Simulation summary

RuPdSi (P4/nmm) | AM05 | density of states within about 0.4 eV of the Fermi level 0.948 states/eV per atom
rock-salt scandium monosulfide | hybrid DFT (HSE06) | density of states within about 0.4 eV of the Fermi level 0.412 states/eV per atom
Al2B5N6P (R3m), under biaxial strain of +3% in the (0001) plane, other dimensions fixed | DFT (PBEsol) | density of states within about 0.4 eV of the Fermi level 0.034 states/eV per atom | energy relative to the unstrained cell 24.00 meV/atom | mean in-plane stress, positive in tension 15.48 GPa
Ru4NiPt3P4 (P-43m) | DFT (r2SCAN) (remark: doubtful) | density of states within about 0.4 eV of the Fermi level 0.485 states/eV per atom
Ba2LiMgAu4Zn4 (C2/m) | DFT (r2SCAN) | density of states within about 0.4 eV of the Fermi level 0.432 states/eV per atom
RuGa2 (P4/mmm) | GAM | density of states within about 0.4 eV of the Fermi level 0.427 states/eV per atom
ordered Sn0.4Si0.1Ge0.5 (Imm2) | optB88-vdW | density of states within about 0.4 eV of the Fermi level 0.120 states/eV per atom | energy of mixing from Sn2Si3 and Sn2Ge3 in the Imm2 structure 7.165 meV/atom
ordered Zr0.25Ti0.75Te2 (R-3m), uniaxial strain ∥ [1-100]: -1.5% | OFR2 | density of states within about 0.4 eV of the Fermi level 0.426 states/eV per atom
Ta5Ni (P2/m) | DFT-LDA | density of states within about 0.4 eV of the Fermi level 1.013 states/eV per atom
AlBiTe2 (C2/c) | DFT (PBEsol) | density of states within about 0.4 eV of the Fermi level 0.309 states/eV per atom | highest zone-centre vibration of the computed cell 298.7 cm⁻¹
ordered Nb4CuAl0.5In0.5 (P422) | DFT-LDA | density of states within about 0.4 eV of the Fermi level 0.903 states/eV per atom
PdMg (R-3m) | AM05 | density of states within about 0.4 eV of the Fermi level 0.374 states/eV per atom
HfSnS2Se2 (P-1) | MS-B86bl | density of states within about 0.4 eV of the Fermi level 0.152 states/eV per atom
MoSnPb (Ima2) | DFT (PBEsol) | density of states within about 0.4 eV of the Fermi level 0.550 states/eV per atom | shear modulus (Hill average) 73.85 GPa | Young's modulus (Hill average) 183.4 GPa | highest zone-centre vibration of the computed cell 203.8 cm⁻¹ | energy of mixing from MoSn2 and MoPb2 in the I4/mcm structure 13.10 meV/atom | Poisson's ratio (Hill average) 0.242
CuAl4Si (I4_1/amd) | BLYP | density of states within about 0.4 eV of the Fermi level 0.299 states/eV per atom
TiRhAg2Al8 (P422), in the TiRhCu2Al8 lattice | optB88-vdW | density of states within about 0.4 eV of the Fermi level 0.476 states/eV per atom